DFT results

non-crystalline In-Zn oxide of metal composition In:Zn = 5:1, O atom (bonded to 2 In and 1 Zn; to 2 In and 2 Zn without the defect; 1.55 Å from the defect) at an O vacancy holding two H (charge +2; as one H on metal and a hydroxyl; the missing O was bonded to 2 In and 1 Zn; nearest metals Zn at 1.9 Å, In at 2.3 Å, In at 2.5 Å, Zn at 2.7 Å and In at 3.4 Å)
functional: r2SCAN meta-GGA
remark: such values missed their lab check; a learned potential made the glass
¹⁷O quadrupole coupling constant (C_Q): -3.87 MHz
quadrupole asymmetry parameter η: 0.46

a-InGaZnO (In:Ga:Zn = 2:1:2), O atom (bonded to 1 In, 1 Ga and 2 Zn; 2.85 Å from the defect) at an O vacancy holding one H (charge +1; as H on metal; the missing O was bonded to 2 In and 1 Ga; nearest metals In at 2.0 Å, Ga at 2.0 Å, In at 2.1 Å, Ga at 3.2 Å and Zn at 3.6 Å)
functional: r2SCAN meta-GGA
remark: such values missed their lab check; a learned potential made the glass; includes a lasting rearrangement of the glass
¹⁷O quadrupole coupling constant (C_Q): 2.43 MHz
quadrupole asymmetry parameter η: 0.48

a-InGaZnO (In:Ga:Zn = 1:3:6), O atom (bonded to 1 In, 1 Ga and 1 Zn at 1.81 to 2.11 Å), defect-free, quenched sample 6
functional: r2SCAN meta-GGA
remark: such values missed their lab check; a learned potential made the glass
¹⁷O quadrupole coupling constant (C_Q): 4.50 MHz
quadrupole asymmetry parameter η: 0.77

amorphous In-Ga-Zn oxide (In:Ga:Zn = 4:1:1), O atom (bonded to 2 In and 1 Zn; 3.68 Å from the defect) at interstitial H (charge +1; as a hydroxyl; nearest metals In at 2.6 Å, In at 2.7 Å, In at 2.7 Å, In at 3.0 Å and In at 3.1 Å)
functional: LAK on r²SCAN geometries
remark: such values missed their lab check; a learned potential made the glass; the sign means little, as η is near 1
¹⁷O quadrupole coupling constant (C_Q): 4.61 MHz

amorphous In2O3, O atom (bonded to 4 In at 2.13 to 2.51 Å), defect-free, quenched sample 7
functional: r2SCAN meta-GGA
remark: such values missed their lab check; a learned potential made the glass
¹⁷O quadrupole coupling constant (C_Q): 3.24 MHz
quadrupole asymmetry parameter η: 0.45

a-InGaZnO (In:Ga:Zn = 3:1:1), O atom (bonded to 1 In and 3 Ga; 2.41 Å from the defect) at an O vacancy (charge +2; the missing O was bonded to 1 In and 2 Ga; nearest metals Ga at 2.1 Å, Ga at 2.2 Å, In at 2.8 Å, In at 3.4 Å and In at 3.5 Å)
functional: HSE06 on r²SCAN geometries
remark: such values missed their lab check; a learned potential made the glass
¹⁷O quadrupole coupling constant (C_Q): -3.37 MHz

a-InGaZnO (In:Ga:Zn = 2:1:1), O atom (bonded to 3 In and 1 Ga; 2.41 Å from the defect) at an O vacancy holding one H (charge -1; as H on metal; the missing O was bonded to 1 In, 1 Ga and 1 Zn; nearest metals Ga at 1.5 Å, In at 1.9 Å, Zn at 2.4 Å, Ga at 3.4 Å and Ga at 3.6 Å)
functional: LAK on r²SCAN geometries
remark: such values missed their lab check; a learned potential made the glass; it may ionize in a larger cell; metals trap two of the electrons, and in HSE06 such forms are almost never as stable as charge +1
¹⁷O quadrupole coupling constant (C_Q): 1.92 MHz

non-crystalline In-Ga oxide of metal composition In:Ga = 1:2, O atom (bonded to 1 In and 2 Ga at 1.85 to 2.18 Å), defect-free, quenched sample 6
functional: HSE06 on r²SCAN geometries
remark: such values missed their lab check; a learned potential made the glass
¹⁷O quadrupole coupling constant (C_Q): 4.43 MHz

non-crystalline In-Zn oxide of metal composition In:Zn = 1:2, O atom (bonded to 3 Zn; 2.74 Å from the defect) at an O vacancy with two H 4.3 Å away (charge 0; as two H on metals; the missing O was bonded to 4 In; the metals nearest to the vacant site are In at 2.2 Å, In at 2.7 Å, In at 2.7 Å, In at 2.9 Å and Zn at 3.0 Å)
functional: HSE06 on r²SCAN geometries
remark: such values missed their lab check; a learned potential made the glass; includes a lasting rearrangement of the glass
¹⁷O quadrupole coupling constant (C_Q): 4.60 MHz

non-crystalline Ga-Zn oxide of metal composition Ga:Zn = 2:1, O atom (bonded to 3 Ga; 3.74 Å from the defect) at interstitial H (charge +1; as a hydroxyl; nearest metals Ga at 2.3 Å, Ga at 2.4 Å, Ga at 2.6 Å, Zn at 2.6 Å and Zn at 3.0 Å)
functional: r2SCAN meta-GGA
remark: such values missed their lab check; a learned potential made the glass
¹⁷O quadrupole coupling constant (C_Q): 6.02 MHz
quadrupole asymmetry parameter η: 0.13

amorphous Ga-Zn oxide (Ga:Zn = 1:2), O atom (bonded to 2 Ga and 2 Zn at 1.87 to 2.13 Å), defect-free, quenched sample 4
functional: r2SCAN meta-GGA
remark: such values missed their lab check; a learned potential made the glass
¹⁷O quadrupole coupling constant (C_Q): -1.41 MHz
quadrupole asymmetry parameter η: 0.48

a-InGaZnO (In:Ga:Zn = 1:4:1), O atom (bonded to 2 Ga and 1 Zn; to 1 In and 2 Ga without the defect; 1.70 Å from the defect) at interstitial H (charge -1; as a hydroxyl; nearest metals Ga at 2.4 Å, In at 2.4 Å, Ga at 2.5 Å, Zn at 2.6 Å and Ga at 2.7 Å)
functional: r2SCAN meta-GGA
remark: such values missed their lab check; a learned potential made the glass; metals trap two of the electrons, and in HSE06 such forms are almost never as stable as charge +1
¹⁷O quadrupole coupling constant (C_Q): 3.41 MHz
quadrupole asymmetry parameter η: 0.71